Computed values

O_i in amorphous InGaZnO$_{4}$, at a site where it rests at charge 0 as a peroxide ion, with O bonded to Ga at 1.99 Å, Zn at 2.06 Å, In at 2.30 Å, and O bonded to Zn at 1.99 Å, Zn at 2.20 Å | HISS (remark: a learned potential made the glass; not checked against measurements, and a related check on crystals missed; a single hole may be bound too weakly; one site in one model) | (-1/0) acceptor level below the conduction band: 1.23 eV | (-2/-1) double acceptor level below the conduction band: 2.26 eV | acceptor ionization energy (-1/0): 2.04 eV | (-2/-1) double acceptor level above the valence band: 1.01 eV